* baddeleyite (zirconium dioxide), Sr(Zr)–Si(Zr) pair, charge -1, spin 1/2, about C1 symmetry, nucleus: Zr with 7 O at 2.07 to 2.28 Å, 2.17 Å from the atom with the most spin: DD-PBE0 on HSE06 geometries (remark: this charge is never the stable one; the isotropic part is numerically unsure by about 3 MHz; the isotropic part lacks core polarization) a_iso(⁹¹Zr) 6.06 MHz
* HZO (HfZrO4) (space group No. 7), Ta(Hf)–N(O) pair, polar orthorhombic phase, Hf and Zr in alternate (001) planes, charge +1, spin 1/2, on the O site with 2 Hf and 1 Zr at a mean 2.11 Å, about C1 symmetry, nucleus: Zr with 6 O at 2.03 to 2.26 Å and 1 N at 2.28 Å, 2.28 Å from the atom with the most spin: DFT-HSE06 (remark: hardly checked against measurements for such a metal; this charge is never the stable one; the isotropic part is numerically unsure by about 3 MHz; the isotropic part lacks core polarization) a_iso(⁹¹Zr) 9.11 MHz